Simulation summary

amorphous indium gallium zinc oxide with an atomic ratio of In:Ga:Zn = 3:2:1, O atom (bonded to 2 Ga and 1 Zn; 3.33 Å from the defect) at an O vacancy (charge +2; the missing O was bonded to 1 In, 1 Ga and 1 Zn; nearest metals Ga at 2.2 Å, In at 2.5 Å, Zn at 2.6 Å, In at 3.1 Å and Ga at 3.5 Å) by HSE06 on r2SCAN geometries (remark: such values missed their lab check; a learned potential made the glass) -> ¹⁷O NMR quadrupolar coupling parameter C_Q 6.39 MHz
PtO(CH2CHCH2) adsorbed on Pt(111) by r2SCAN+rVV10//rev-vdW-DF2 (remark: the same calculation in rev-vdW-DF2 missed its lab check) -> E_form using solid Pt and CH₄, H₂O and H₂ gases as references 4.12 eV
reaction W((CH3)3CN)2(N(CH3)2)2(g) + 3 SiH2I2(g) → WSi2(s) + 2 CH3C(CH2)CH3(g) + 2 CH3NCH2(g) + SiI2(g) + 2 NH3(g) + 4 HI(g) by ωB97M(2) with measured sublimation enthalpies and rev-vdW-DF2's formation energy of the solid (remark: the same calculation in ωB97M-V missed its lab check) -> change in enthalpy on reaction, ΔH, at 298 K 5.52 eV
α-cristobalite SiO₂ (101) face, 4.9 single silanols per square nanometre, after adding 1.2 HCl units per square nanometre, recoil ejection of H2O from the surface, individual trajectory after a 7.274 eV surface-normal kick toward the vacuum on H₂O as a whole, linked to the slab by 1 O–Si bond, its O located 1.40 Å below the uppermost atom, 1.63 nm² cell at 0 K by r2SCAN molecular dynamics (remark: may be off, as the trajectory didn't conserve energy well) -> Ek of H₂O normal to the surface (t = 98.76 fs) 0.47 eV, Ek of H₂O normal to the surface (t = 121.21 fs) 0.44 eV
third intermediate in the aqueous cleavage of the Si-N bond of SiF3-N(SiH3)2 (a cluster model of silicon nitride) by F⁻, 2 further explicit waters, etchant at 1 mol/L, associative path; at this point: adduct by B3LYP-D4/C-PCM -> distance between the central Si and the leaving N 2.068 Å, Si–O distance to the incoming group 1.742 Å, new bond–leaving group bond angle 88 deg
surface reaction Al(N(CH₃)₂)(C5H5)(ad) → Al(N(CH₃)₂)(ad) + C5H5(ad) on Al-terminated Ni₂Al₃ (101̄1) by rev-vdW-DF2 -> Al–C distance in the transition state, breaking bond 2.48 Å, transition-state imaginary-mode wavenumber with immobile slab atoms, sign dropped 41 cm⁻¹, net QTAIM charge on the adsorbate in the transition state -1.10 e, zero-point vibrational energy correction to the forward reaction barrier 0.01 eV
4H-SiC (space group P63mc), Mg on Si's site next to interstitial F, on the quasi-cubic site of Si, net spin 2 μB at charge +1 and 1 μB at charge 0 by r²SCAN (remark: the spin is unsure; this method missed its lab check) -> (+/0) thermodynamic transition level above the valence band edge 0.24 eV, (+/0) thermodynamic transition level below the conduction band edge 2.37 eV
h-boron nitride, B_{N}-Hᵢ pair, at the measured lattice, charge 0, spin 1/2, about Cs symmetry, nucleus: N with 3 B at 1.45 Å, 3.26 Å from the atom with the most spin, mean of 2 alike by DD-PBE0 on HSE06 geometries -> ¹⁴N isotropic hyperfine coupling constant 2.21 MHz, ¹⁴N dipolar HFCC A_dip (A∥ = A_iso + 2A_dip) 0.83 MHz, ¹⁴N nuclear quadrupole coupling constant -0.11 MHz, Voronoi spin population of the atom 0.015 electrons
clean MgO(100) surface, Ga atom (bonded to 3 C, and to O of the surface) of intact adsorbed GaEt3, 0.71 nm⁻² coverage by PBEsol ΔSCF on r2SCAN+rVV10 geometries (remark: not checked against measurements) -> ΔEB(Ga 2p3/2) referenced to Ga bonded to 3 C in gas-phase Ga(C2H5)3 -2.09 eV
ZnO (zinc oxide), C_{O} defect, net magnetization 0 μB (q = +4), 1 μB (q = +3) by HISS (remark: the same atoms are lower as another defect; one charge is never the lowest (negative U); an unsure charge correction; such values missed their lab check) -> reorganization energy in charge state +4, from the optimized geometry of charge state +3 1.36 eV, Huang–Rhys S of the final charge state +4 after a vertical transition at the geometry of charge state +3 72, energy of the effective phonon mode at charge +4, 1D configuration coordinate for the +4/+3 transition 17 meV, energy of the effective phonon mode at charge +3, 1D configuration coordinate for the +4/+3 transition 17 meV, luminescence band width at 0 K for capture of a hole by the defect with charge +3 0.41 eV
elementary step Ir(CH₂CHCH₂)(CO)₃* + O* → Ir(CH₂CHCH₂)(CO)₂* + CO₂* on Ir(100) by harmonic transition-state theory on optB88-vdW//rev-vdW-DF2 (remark: the same calculation in rev-vdW-DF2 missed its lab check on barriers; only an estimate, as no saddle converged) -> log10 of the forward rate constant in s⁻¹ at 200 °C, per site at unit coverages 0.0, log10 of the forward rate constant in s⁻¹ at 300 °C, per site at unit coverages 2.4, log10 of the forward rate constant in s⁻¹ at 400 °C, per site at unit coverages 4.0, log10 kb (s⁻¹ per site, unit coverages) at 300 °C 7.1
Ga on Si's site near the interface of Si3N4 on the polar faces of Al0.25Ga0.75N, 1.9 Å into the amorphous Si3N4 from interface 1, the metal face, (0001), of Al0.25Ga0.75N against Si3N4, at a site bonded to 4 N, Fermi level at the VBM of Al0.25Ga0.75N, against α-Ga and Si by HSE (remark: one site in one model; the defect moves or rebonds away from this site; a hybrid's energy for a metal is a doubtful reference; not checked against measurements) -> formation energy (q = 0) 3.77 eV, formation energy (q = -1) 4.86 eV
ordered Hf₀.₅Zr₀.₅O₂ (space group #7), Nᵢ defect, net magnetization 0 μB (q = -1), 1 μB (q = -2) by HSE06 + one-dimensional multiphonon theory (remark: one charge is never the lowest (negative U); the carrier changes its orbital on the way; the host also self-traps holes; other routes probably dominate; such values missed their lab check badly, and real capture can be far faster) -> direct multiphonon hole capture cross-section at room temperature, charge state -2 1e-20 cm², direct multiphonon hole capture cross-section at 150 K, charge state -2 5.7e-21 cm², direct multiphonon hole capture cross-section at 450 K, charge state -2 2.4e-20 cm², hole capture coefficient Cp at room temperature by direct multiphonon capture, initial charge state -2 7.5e-14 cm³/s, local Arrhenius activation energy of the cross-section for capturing a hole at charge -2, near 300 K 0.05 eV
unmodified aluminum (111), ordered monolayer of the alkyne C12H5F17 (R-C≡CH → RCC* + ½ H2, R = 1H,1H,2H,2H-perfluorodecyl), 2.42 molecules/nm², 1 per cell by optB88-vdW on rev-vdW-DF2 geometries (remark: not checked against measurements; noisy by about 0.05 eV) -> work function of the bare surface 4.21 eV
Sr-doped tetragonal (P42/nmc) HfO₂ with Sr on 6.25% of cation sites and compensating vacancies on 3.12% of O sites, εxx = εyy = -2% referred to the polar phase's (111) plane, this phase's own lowest-energy orientation, one SQS realization, Hf₃₀Sr₂O₆₂ by r2SCAN+rVV10 (remark: this method missed its lab check; the tetragonal cell is distorted, and is tetragonal only on average) -> energy difference from the polar Pca2_1 film, E − E_film(Pca2_1) -34.7 meV per formula unit
Si₂H₆* → SiH₃SiH₂* + H* over Si-terminated TaSi₂(101̄2) in the presence of 7.9 CH₃ per nm², surface cell area 1.53 nm² by RPBE//rev-vdW-DF2 (remark: the layer has a lower arrangement that the search missed; the layer rearranges into a higher form than its reference, and a lower one may exist; the barrier may be too low, as DFT didn't follow the whole path; any barrier to entering the layer is left out) -> ETS − E(gas-phase reactant) 1.32 eV
amorphous In-Ga-Zn oxide (In:Ga:Zn = 2:1:2), Zn atom (neighbours O at 1.92, 2.00 and 2.02 Å; H at 1.63 Å; nearest metal In at 3.05 Å; 1.63 Å from the defect) at an O vacancy holding one H (charge +1; as H on metal; the missing O was bonded to 3 In and 1 Zn; nearest metals In at 1.8 Å, Zn at 2.0 Å, In at 2.2 Å, Ga at 3.5 Å and Zn at 3.7 Å) by LAK on r2SCAN geometries (remark: such values missed their lab check; a learned potential made the glass; includes a lasting rearrangement of the glass) -> ⁶⁷Zn C_Q 18.0 MHz, EFG tensor asymmetry 0.72
Ni₂Si (dinickel silicide) (space group #62), suspended (010)-oriented film, 0.37 nm in thickness,, at 300 K, for charge transport in the [001] direction in a slab of 2 atomic planes by RPBE on rescaled r2SCAN geometries (remark: not checked against measurements) -> ballistic conductance per unit width for a Fermi level shift of -0.2 eV 4.89 G₀/nm, ballistic conductance per unit width for a Fermi level shift of -0.1 eV 4.86 G₀/nm, ballistic conductance per unit width for a Fermi level shift of +0.1 eV 4.92 G₀/nm, ballistic conductance per unit width for a Fermi level shift of +0.2 eV 4.31 G₀/nm
amorphous La2Si2O7, reaction La-O + HBr → La-Br + H-O of one molecule with one La-O bond, at one 2.41 Å bond picked for a low transition state, with the attacked La bonded to 7 O, and the leaving O to 1 Si and 2 La at angles of 97° and 121° to the bond by r2SCAN+rVV10 (remark: this method missed its lab check on reaction energies; a learned potential made the glass; other bonds change too; the search is unsure in glasses with a metal; the molecule falls apart with no barrier; the attacked bond doesn't fully break) -> net reaction energy E_rxn (reference: molecule in vacuum and empty glass matrix, negative values favorable) -1.42 eV
amorphous In-Ga-Zn oxide (In:Ga:Zn = 3:1:2), O atom (bonded to 1 In and 3 Zn; 2.91 Å from the defect) at an O vacancy holding one H (charge -1; as H on metal; the missing O was bonded to 1 In and 2 Zn; nearest metals Zn at 1.8 Å, Zn at 2.0 Å, In at 2.1 Å, In at 3.3 Å and Ga at 3.4 Å) by r²SCAN (remark: not checked against measurements; a learned potential made the glass; it may ionize in a larger cell; metals trap two of the electrons, and in HSE06 such forms are almost never as stable as charge +1; without the cell's charged background, about 0.2 eV higher per unit of positive charge; with the core hole its sign may differ) -> initial-state chemical shift of the O 1s binding energy from its mean in the defect-free film -0.51 eV, O 1s binding energy shift in the initial-state approximation, relative to the same atom without the defect 0.02 eV
polar orthorhombic (Pca21) HfO₂ with Sc on 6.25% of the cation sites and compensating vacancies on 1.56% of the O sites, uniform switching with polar-spacer interchange, (001) film, ε_biax = -2%, one quasirandom Hf₃₀Sc₂O₆₃ cell by GGA-PBEsol (remark: the same calculation in r2SCAN+rVV10 missed its lab check; real films switch at far lower fields) -> Ec,int from the path's maximum slope, forward direction 15.0 MV/cm, Ec (intrinsic, max. path slope, backward) 14.0 MV/cm
Si(100)-2×1 fully terminated by H–Si–Si–H dimers, reaction Si-H* + LaCp3 → Si-La(C5H5)2* + CpH (ligand exchange on a hydrogen-ended surface), 1.18 nm² supercell by HSE06-D3(BJ)//r2SCAN+rVV10 (remark: its k-points omit Γ, so the gap may be too wide) -> computed initial band gap Eg of the thin slab with its surface states 2.12 eV, energy of the slab's highest occupied state with respect to vacuum prior to reaction -5.50 eV, vacuum-referenced LUMO level of the slab prior to the reaction -3.38 eV, computed band gap of the thin slab at the transition state (surface states included) 2.10 eV, computed thin-slab band gap including surface states after the reaction and removal of any gaseous product 2.10 eV, E_HOMO − E_vac of the slab after the reaction step with any gaseous product removed -4.81 eV
Ru (space group P6_3/mmc, hexagonal), defect pair of titanium and off-center chlorine, each replacing one ruthenium atom,, cell with 96 lattice sites, actual separation 2.30 Å, nominal site separation 2.65 Å, 2 bridging host atoms, Cl 2-fold coordinated to Ru by RPBE on rescaled r2SCAN geometries (remark: the same calculation in r2SCAN missed its lab check on indium's pairs in Cu and Ag; may include binding to the vacancy beside Cl) -> pair binding energy (positive when binding is favorable) 0.340 eV
Ag (space group Fm-3m), Cr on Ag's site next to a vacancy of Ag, in the lowest form on its migration path by GGA-PBEsol -> local moment of the impurity atom 3.8 Bohr magnetons, ΔM_tot (defective minus pristine cell) 4.5 Bohr magnetons